the Σ3 (111)[1-10] symmetric tilt grain boundary in CsCl-type RuAl, pulled along its normal at 0 K with the lateral lattice held, 28-site bicrystal 4.2 Å across at its narrowest with boundaries 12 Å apart, 450 eV cutoff by RPBE (remark: not checked against measurements; usually a few % past an instability) → ideal tensile strength (the highest normal stress) 25.0 GPa